First-principles data

Compound  Space group  Method  net magnetization [μ_B/atom]
ordered MgHf0.5Ti0.5N2  R-3m  HSE06  0.00
IrOsTaSi  P6_3mc  r2SCAN  0.00